Calculated properties

r2SCAN+rVV10 gives orthorhombic K2TlCdCl5 (space group Immm) an EFG Vzz (Cd) of 1.20 ×10²¹ V/m² and an EFG asymmetry parameter η at the Cd site of 0.60. r²SCAN predicts that tetragonal CaRhIn5 (space group P4/mmm) has a bulk modulus B of 64 GPa. r²SCAN gives tetragonal PtGaSi (space group P4/nmm) an ε1 at 633 nm of -7.2 and an imaginary relative permittivity (2nk) at 633 nm of 8.9. r²SCAN predicts that tetragonal PdAu4Zn5 (space group P4/mmm) has a ħω_p (intraband, unscreened) of 8.56 eV, a lowest principal unscreened plasma frequency of 7.69 eV, a lowest plasmon energy of 11.75 eV, a localised surface plasmon Q factor (−ε1/ε2) for 633 nm light of 2.5, a solar absorptance αs (opaque) of 18 % and a fraction of daylight transmitted by a 10-nm-thick film of 40 %.